Calculated properties

Sb$_{2}$S$_{3}$ in R-3m (-1% biaxial strain in the (0001) plane) was studied in PBE+D3(BJ), where its strain perpendicular to the (0001) plane equals 0.989 %. Within HSE06, skutterudite IrSb$_{3}$ (-2.4% uniaxial strain along [111], other dimensions held) is found to have a computed band gap of 0.8 eV.